Calculated properties

r2SCAN gives tetragonal Ga4NiZn (space group P4/mcc, no. 124) a ħω_p of 7.33 eV, a Fermi velocity vF (rms) of 9.59 ×10⁵ m/s, an electrical resistivity times electron MFP of 9.51 ×10⁻¹⁶ Ω m², a minimum plasma energy ħω_p of 7.27 eV, a largest principal plasma frequency of 7.36 eV and an electrical resistivity times electron mean free path (ρ·λ) for transport along the best axis of 9.49 ×10⁻¹⁶ Ω m².